tetragonal Zr4PdSn [P4/mcc] | DFT (r2SCAN) | interband ε2 at 0.5 eV: 74 | interband ε2 at 0.75 eV: 56 | interband ε2 at 1 eV: 42 | interband ε2 at 1.25 eV: 28 | interband ε2 at 1.5 eV: 24 | interband ε2 at 2 eV: 19